When TaC(100) deposited on PtCoO2(11-20) is calculated with r2SCAN+rVV10, the interfacial work of separation is 2.32 J/m², the shortest interatomic distance across the interface is 2.13 Å and the contact potential difference Φ(film) − Φ(substrate) is -1.21 eV.

We ran r2SCAN+rVV10 on Pt(111) deposited on YCuS2(100) (remark: this method failed a lab check: work of separation) and found that its interfacial work of separation is 1.80 J/m².

When a film of Fe3Re on a-ZrO2 is calculated with r2SCAN with HSE06 band edges (remark: a learned potential made the glass; doubtful), the ΦBp is 3.633 eV.

We ran r2SCAN with HSE06 band edges on a film of crystalline W3TaN4 on a-HfO2, with 7 O/nm² at the interface (remark: a learned potential made the glass; doubtful) and found that its ΦBp is 3.061 eV.

We ran r2SCAN with HSE06 band edges on a Eu/BAs(001) Schottky junction (remark: this method failed a lab check: a barrier's change between two contacts on one III–V crystal; this method failed a lab check: a barrier's change between two nitrides or other such compounds on Si or Ge) and found that its ΦBn is 1.12 eV and its ΦBp is 0.64 eV.

When MnPd(110) deposited on MoO3(100) is calculated with r2SCAN+rVV10, the shortest interatomic distance across the interface is 1.94 Å and the interface dipole potential is -2.42 eV.

We ran r2SCAN with HSE06 band edges on Zr5Si3 on Si(111), with segregated P (remark: this method failed its lab check) and found that its ΦBn is 0.48 eV and its ΦBp is 0.64 eV.

We ran DFT (r2SCAN) on a ZrSi/N-terminated diamond(001) Schottky junction and found that its interface energy is 2.14 J/m².

We ran r2SCAN+rVV10 on TbMg(100) deposited on MoB2(10-14) and found that its interfacial work of separation is 3.16 J/m², its shortest interatomic distance across the interface is 2.39 Å and its contact potential difference Φ(film) − Φ(substrate) is -1.93 eV.

When AlB2-type YSi2(10-10) deposited on Ag2ZnSnS4(110) is calculated with r2SCAN+rVV10 (remark: this method failed a lab check: work of separation), the interfacial work of separation is 1.02 J/m².

We ran r2SCAN+rVV10 on ZnAs2(100) deposited on BiI3(01-12) and found that its interfacial work of separation is 0.55 J/m², its shortest interatomic distance across the interface is 2.75 Å and its interface dipole potential is -0.33 eV.

When GaSb(110) covered by SrNb2O6(010) is calculated with r2SCAN+rVV10 with HSE06 band edges, the barrier height for holes going from the film to the substrate is -3.94 eV and the barrier height for electrons going from the substrate to the film is -0.04 eV.

We ran HSE06+SOC on Al0.125Ga0.875As/In0.125Ga0.875As0.1875P0.8125 on GaAs(001) and found that its barrier height for electrons going from the first layer to the second layer is 0.157 eV, its barrier height for holes going from the first layer to the second layer is 0.182 eV, its calculated energy gap of the first layer is 1.439 eV and its calculated energy gap of the second layer is 1.778 eV.

We ran r2SCAN+rVV10 with HSE06 band edges on NbRu(101)/HfS2(0001) (remark: this method failed a lab check: a barrier's change between two metals on one substrate) and found that its ΦBn is 0.21 eV and its ΦBp is 1.63 eV.

We ran r2SCAN+rVV10 with HSE06 band edges on F-43m BeSe(110) on R-3m B(01-12) and found that its barrier height for holes going from the film to the substrate is -1.40 eV and its barrier height for electrons going from the substrate to the film is -0.12 eV.

When TiC(100) deposited on Tc(10-10) is calculated with r2SCAN+rVV10, the interfacial work of separation is 3.82 J/m², the shortest interatomic distance across the interface is 2.11 Å and the contact potential difference Φ(film) − Φ(substrate) is 0.04 eV.

When Si(100) deposited on Ba2BiSbO6(01-12) is calculated with r2SCAN+rVV10, the shortest interatomic distance across the interface is 1.65 Å.

We ran r2SCAN with HSE06 band edges on a Mo/CdSe(10-10) Schottky junction (remark: this method failed a lab check: a barrier's change between two contacts on one III–V crystal; this method failed a lab check: a barrier's change between two nitrides or other such compounds on Si or Ge) and found that its ΦBn is -0.43 eV and its ΦBp is 1.84 eV.

When TiGe2(001)/CsAu(110) is calculated with r2SCAN+rVV10 with HSE06 band edges (remark: this method failed a lab check: a barrier's change between two metals on one substrate), the ΦBn is -0.03 eV and the ΦBp is 1.10 eV.

We ran DFT (r2SCAN) on ZrSi2 on ZnSe(001) and found that its interface energy is -0.46 J/m².

When P6/mmm TaB2(0001) on Cmc21 Si2N2O(110) is calculated with r2SCAN+rVV10, the shortest interatomic distance across the interface is 2.05 Å and the interface dipole potential is 0.55 eV.

When Fm-3m Ca(110) on C2/m Al2O3(100) is calculated with r2SCAN+rVV10, the shortest interatomic distance across the interface is 2.47 Å and the interface dipole potential is 0.58 eV.

When a Ti2In5/GaN(10-10) Schottky junction is calculated with r2SCAN with HSE06 band edges (remark: this method failed its lab check), the ΦBn is 0.87 eV and the ΦBp is 2.28 eV.

We ran r2SCAN with HSE06 band edges on an ErSi/6H-SiC(0001) Schottky junction (remark: this method failed its lab check; 4f levels left out) and found that its ΦBn is 0.86 eV and its ΦBp is 2.05 eV.